Simulation summary

DFT-HSE06 gives a neutral N-on-As antisite (site 2 of 3) in Ga8NAs7 (#146) (32 atoms/cell) a calculated energy gap between occupied and unoccupied states of 0.052 eV.

r2SCANh predicts that a substitutional Ga impurity at the Zn site in La2ZnPtO6 (#12) (on 1 of 4 sublattice sites) has a calculated energy gap between occupied and unoccupied states of 0.000 eV.

DFT-HSE06 predicts that the neutral Ge vacancy (next to 1 Si and 3 Sn) in Si8Ge3Sn5 (#1) (32 atoms/cell) has a calculated energy gap between occupied and unoccupied states of 0.000 eV.

evGW@r2SCAN predicts that the neutral Sn vacancy in Sr2SnO4 (#55) (28 atoms/cell) has a calculated energy gap between occupied and unoccupied states of 2.343 eV.